With PBEsol ΔSCF on r²SCAN geometries, we obtain for the Y–vacancy complex (Y_{Hf}–V_{O}) in ordered Hf0.5Zr0.5O2 (Pc) (polar orthorhombic phase, Hf and Zr in alternate (001) planes, charge +1, on the O site with 2 Hf at 2.04 to 2.13 Å and 1 Zr at 2.17 Å, atom: Y with 7 O at 2.18 to 2.89 Å, part of the defect) (remark: such values missed their lab check, which had only other elements) an Y 3d XPS chemical shift vs. Y on the Hf site (q = -1) of 0.75 eV.

With r²SCAN ΔSCF, we obtain for a vacancy of Y in cubic Y2O3 (Ia-3) (charge -3, on the Y site with 6 O at 2.28 Å, atom: Y with 6 O at 2.14 to 2.42 Å, 3.5 Å from the defect) (remark: such values missed their lab check, which had only other elements) an Y 3d core-level shift relative to the same site in the perfect crystal of -1.03 eV, an Y 3d core-level shift with respect to the site-averaged pristine bulk value of -1.06 eV, an initial-state Y 3d binding-energy shift with respect to the corresponding site in the pristine crystal of -1.02 eV and a final-state term of the Y 3d CLS (referenced to the equivalent site in the defect-free bulk) of -0.01 eV.

Calculations on a Y atom (bonded to 6 O at 2.14 to 2.45 Å; 3.6 Å into the amorphous Y2O3 from the interface) in a stack of amorphous Y2O3 on amorphous SiO2 with HSE06 ΔSCF (remark: atoms' shifts narrowly missed their lab check; one small model of the interface) yield a ΔE_B(Y 3d) referenced to the average line position inside the a-Y2O3 layer of 0.23 eV.